With optPBE-vdW, we obtain for LiHTe (space group Ama2, No. 40) a hole mass (harmonic mean over directions) of 0.632 m_e.
Calculations on WV5N3 (space group P3m1, No. 156) with PBEsol yield a lowest optical phonon at the zone centre (negative if imaginary) of 14.23 cm⁻¹.
With PBEsol, we obtain for Be3ZnSe4 (space group P-43m) (+1% biaxial strain in the (110) plane) a volume of 18 Å³ per atom.
With PBEsol, we obtain for TiNbRu (space group I4mm, No. 107) a bulk modulus of 209 GPa.
Calculations on MgZnSSe (space group R3m) (+3% biaxial strain in the (10-10) plane, other dimensions held) with r²SCAN yield a mean distance to the nearest neighbour of 2.459 Å, a shortest distance from Se to its first shell of neighbours of 2.488 Å and a longest distance from Se to its first shell of neighbours of 2.655 Å.
With HSE06, we obtain for Rh5Pt (space group P4/mmm, No. 123) a volume of 14 Å³ per atom.
With PBEsol, we obtain for WMoRu4Cu2 (space group Amm2, No. 38) a bulk modulus of 293 GPa.
Calculations on CaGa2SiN4 (space group I-42m, No. 121) (external pressure of 6 GPa) with HSE03 yield a calculated band gap of 3.1 eV.
Calculations on Ti2MoNi (space group P4/mmm, No. 123) with PET-OMat-S (machine-learned potential) yield a bulk modulus of 157 GPa.
Calculations on Ti2Nb2SeS (space group Imma) (+1.12% shear strain between [010] and [001]) with r²SCAN+D3(BJ) yield a density of states within about 0.4 eV of the Fermi level of 0.590 states/eV per atom, an energy relative to the unstrained cell of 0.251 meV/atom and a shear stress of 0.413 GPa.
Calculations on Pt2AuZn3 (space group P4/mmm, No. 123) with HSE06 (remark: without LO-TO splitting) yield a highest zone-center phonon frequency of 209 cm⁻¹.
With PBEsol, we obtain for AgCuInGaTe4 (space group I-4, No. 82) (remark: without LO-TO splitting) a highest zone-center phonon frequency of 199 cm⁻¹.
With PBEsol, we obtain for Ag2Au2SnPbO4 (space group C2, No. 5) (+0.5% isotropic strain within the (001) plane) a volume of 17 Å³ per atom.
Calculations on CaInO2Cl (space group C2/m, No. 12) with MACE-MPA-0 (machine-learned potential) (remark: without LO-TO splitting) yield a highest zone-center phonon frequency of 541 cm⁻¹.
Calculations on MnPt3Ga2 (space group P-3m1) with OFR2 (remark: not the ground state) yield a formation energy of -0.5 eV per atom.
With HISS, we obtain for PbZn3STe3 (space group R3m, No. 160) a calculated band gap of 0.8 eV.
With r²SCAN, we obtain for La2Zr2O7 (lanthanum zirconate) (space group C2/m, No. 12) a mean distance from the Zr site to its 4 nearest neighbours of 2.000 Å.
With HSE06+D3, we obtain for SiAsS (space group P-1, No. 2) (-1.2% [100] uniaxial strain) a lattice constant a of 4.354 Å, a lattice constant b of 5.843 Å, a lattice constant c of 6.229 Å, a density of 3.148 g/cm³, a mean distance to the nearest neighbour of 2.226 Å and a shortest distance from As to its first shell of neighbours of 2.387 Å.
With HSE06, we obtain for Cd4LaY (space group F-43m, No. 216) (constrained to the Mg4LaY lattice) a calculated band gap of 0.0 eV.
With PBEsol, we obtain for Al3GaO4 (space group P1) (+1.2% uniaxial strain along [001]) a lowest optical phonon at the zone centre (negative if imaginary) of 142.7 cm⁻¹, a mean electronic relative permittivity of 4.297 and a long-wavelength refractive index (mean over directions) of 2.073.
Calculations on Ti6ZnSn2 (space group P-62m) with PBEsol (remark: without LO-TO splitting) yield a highest zone-center phonon frequency of 291 cm⁻¹.
Calculations on Ca3HfZr2Bi6 (space group C2/m, No. 12) with r²SCAN yield a density of states within about 0.4 eV of the Fermi level of 0.256 states/eV per atom, a highest zone-centre vibration of the computed cell of 179.8 cm⁻¹ and an energy of mixing from CaZrBi2 and CaHfBi2 in the R-3m structure of -0.015 meV/atom.
Calculations on Ta4Au (space group I4/m, No. 87) (+1% isotropic strain within the (110) plane) with HSE06 yield a volume of 18 Å³ per atom.
With PBEsol, we obtain for Au6LiAg (space group Cmmm) (-0.75% uniaxial strain along [010]) a volume of 16 Å³ per atom.